DFT results

HSE06-D3(BJ)//r2SCAN+rVV10 predicts that the reaction [C2H3O2]* + HfCl4 → Cl* + [C2H3O2]HfCl3* at a full inhibitor layer of acetic acid (bound by AcOH + OH* → C2H3O2* + H2O; 6.7 per nm²), less one molecule per cell, on a-HfO<sub>2</sub> (6.7 OH/nm²) (slab cell with a surface area of 1.19 nm²) (remark: not checked against measurements; an unconfirmed saddle; one patch of a glass that a learned potential made) has a transition-state energy (relative to the separated reactants) of -0.27 eV and an activation barrier (from the adsorbed state) of 1.52 eV.

CCSD(T)//ωB97X-D3(BJ) gives the gas-phase dissociative electron attachment e⁻ + PHEt → PEt⁻ + H (remark: not checked against measurements) a thermochemical threshold energy at 0 K of 2.44 eV.